1. Ag1 Cu1 Fe2 O4 [P-6m2], Mn at the Ag position (Mn_{Ag}), 1 of 4 replaced: DFT-HSE06 calculated largest E_g near the Fermi energy 0.889 eV, calculated energy of the lowest unoccupied state relative to the highest occupied state 0.284 eV, total spin magnetic moment of the cell 44 μB, largest atomic spin magnetic moment 4.242 μB
2. Ge2 Nb1 Ti2(100) surface [P4/mbm], 10.2 Å thick film: BEEF-vdW surface energy σ 2.26 J/m2
3. NbV3Te8 [R-3m]: PBEsol+DMFT max. long-lived d moment (PM state) 1.164 μB, maximum short-time (τ = 0) d-shell moment 2.193 μB, quasiparticle mass enhancement 2.038
4. P1 Sb1 Sn1 Sr2 [Cm]: PET-OMat-S (machine-learned potential) VRH shear modulus G 14.99 GPa, E_VRH 39.07 GPa, Γ-point frequency of the computational cell's topmost phonon branch 282.7 cm⁻¹, enthalpy of mixing ΔH_mix from the Cmc21 end members Sr2SnSb2 and Sr2SnP2 24.50 meV/atom, Poisson's ratio ν_H in the Hill approximation 0.303, polycrystalline longitudinal elastic wave velocity v_l 3.374 km/s
5. Pt1 S8 Sn1 Ti2 [P3m1], neutral Ti monovacancy (V_{Ti}) (site 1 of 2), 36-atom simulation cell, with respect to the elemental phases: rev-vdW-DF2 (remark: doubtful) defect formation energy 7.43 eV
6. As1 Cd1 Ga1 S1 [R3m]: DFT (LDA) directional harmonic mean hole mass ⟨1/m_h*⟩⁻¹ 0.063 m_0
7. H2HgNCl [Pmma]: HSE06+D3 mean atomic volume 15.1 A^3/atom
8. B6 Cr1 Hf2 [P-31m], Ti at the Hf position (Ti_{Hf}), 1 of 6 replaced: DFT-HSE06 ΔE_sub -0.17 eV
9. Pd1 Sc1 Sn1 [P-62m]: MS2 mean atomic volume 19.2 A^3/atom
10. ZnAlSbTe [R3m]: TM m_e* 0.13 m_0
11. Bi1 Cu1 Hf1 S4 [Imma], Ti at the Hf position (Ti_{Hf}), 1 of 4 replaced: GAM ΔE_sub 0.98 eV
12. NaTaN2 [I-42d], neutral Na vacancy, 32-atom cell, from the pure elements: MACE-MPA-0 (machine-learned potential) defect formation energy 2.46 eV
13. ZrGeO4 (zirconium germanate) [P21/c], (010) slab, 9.3 Å thick film: DFT-HSE06 calculated direct band gap 4.636 eV
14. Al4As3Sb [I212121]: DFT-r2SCAN calculated largest E_g near the Fermi energy 1.627 eV, calculated energy of the lowest unoccupied state relative to the highest occupied state 1.627 eV
15. Ba5 In4 Mg4(101) surface [C2/m], 4.7 Å thick film: DFT-HSE06 (remark: doubtful: it includes the strain energy of another functional's geometry) surface energy σ 0.49 J/m2
16. BiCrO3 (bismuth chromite) [Pnma], Sb at the Bi position (Sb_{Bi}), 1 of 8 replaced: DFT-HSE06 (remark: not the ground state; doubtful: the cells may differ in a second way, such as a distortion that only some of them made, so their differences needn't come from the stated change) calculated largest E_g near the Fermi energy 3.020 eV, calculated energy of the lowest unoccupied state relative to the highest occupied state 3.020 eV [observed: undoped BiCrO3 (C2/c): band gap 2.7 eV (approximate value)]
17. B2 Ca1 Co3 [P6/mmm], La at the Ca position (La_{Ca}), 1 of 6 replaced: DFT-r2SCAN a-axis lattice constant 5.182 Å, c-axis lattice parameter 2.753 Å, average bond length at the dopant site (20 nearest neighbors) 2.951 Å, per-atom volume change ΔV/V_0 1.085 %
18. LaNiSi2 [R-3m], (11-20) surface, 3.9 Å film: DFT-PBEsol surface energy σ 1.50 J/m2
19. Ba5 Ca4 Sr4 [P-1], neutral Ba self-interstitial (Ba_{i}), 26-atom simulation cell: DFT-r2SCAN (remark: doubtful: the cells may differ in a second way, such as a distortion that only some of them made, so their differences needn't come from the stated change) largest host-atom relaxation distance 2.194 Å
20. Pt8 V1, slab cut parallel to the (110) plane, slab thickness of about 12 Å: DFT-r2SCAN work function 5.45 eV
21. ordered Sc2PSe0.25S0.75 [Fmm2]: r2SCAN+rVV10 (remark: doubtful: it includes the strain energy of another functional's geometry) enthalpy of mixing ΔH_mix from the Pmmn end members Sc2PSe and Sc2PS 3.311 meV/atom
22. WRu2Pt [P4/mmm], neutral Ru-on-Pt antisite, 32-atom cell: r2SCAN-L average DOS within approximately ±0.4 eV of the Fermi level 0.614 states/eV per atom
23. ordered CaPb2Te1.5Se1.5 [Pmmm]: r2SCAN-L (remark: doubtful: it includes the strain energy of another functional's geometry) formation energy -1.02 eV/atom
24. Lu2O3 [R-3c]: DFT-HSE06 calculated direct band gap 5.862 eV [observed: Lu2O3 (cubic, Ia-3): band gap 5.8 eV]